Calculated properties

According to r²SCAN+rVV10, the etch step (*Si)GeH3 + H2O(g) → *SiH + GeH3(OH)(g) (H2O breaking the last Ge-Si back bond) on H/Si(111) at a coverage of one H on every top-layer Si atom (1.15 nm² cell) has an equilibrium length of the product's new Si-H bond of 1.49 angstrom.